DFT results

Formula & Space group & Method & Result \\
\hline
Ta$_{5}$Nb & Cmmm, orthorhombic & r2SCAN & permittivity at 633 nm (ε1) -4.1; permittivity at 633 nm (ε2) 7.3 \\
GdCdTiSbO$_{7}$ & Imma, orthorhombic & r2SCAN & field gradient Vzz (Ti) -2.67 ×10²¹ V/m²; field gradient's asymmetry (Ti) 0.92; quadrupole coupling size (Ti) 15.9 MHz; highest NQR line (Ti) 3.10 MHz; field gradient Vzz (Sb) 7.50 ×10²¹ V/m²; field gradient's asymmetry (Sb) 0.56 \\
RuRhAlSi & F$\bar{4}$3m, cubic & r2SCAN & states at the Fermi level 0.30 per eV per atom \\
Ca$_{8}$Pt$_{2}$Bi & C2/m, monoclinic & r2SCAN & plasma frequency 2.13 eV; rms Fermi velocity 3.23 ×10⁵ m/s; resistivity times mean free path 37.8 ×10⁻¹⁶ Ω m²; lowest plasma frequency 1.88 eV; highest plasma frequency 2.33 eV; resistivity times mean free path along best axis 31.2 ×10⁻¹⁶ Ω m² \\
Pb$_{2}$HfS$_{4}$ & Pbam, orthorhombic & r2SCAN+rVV10 & formation energy -1.14 eV/atom \\
NaEuPd$_{2}$Sn$_{4}$ & Amm2, orthorhombic & r2SCAN & plasma frequency 4.41 eV; rms Fermi velocity 6.48 ×10⁵ m/s; resistivity times mean free path 17.3 ×10⁻¹⁶ Ω m²; lowest plasma frequency 4.20 eV; highest plasma frequency 4.54 eV; resistivity times mean free path along best axis 15.9 ×10⁻¹⁶ Ω m² \\
Sr$_{3}$GaSb$_{3}$ & Cmce, orthorhombic & r2SCAN & r2SCAN gap without the coupling 0.34 eV \\
RuRh$_{6}$Zn & P4/mmm, tetragonal & r2SCAN & resistivity times mean free path along worst axis 14.4 ×10⁻¹⁶ Ω m² \\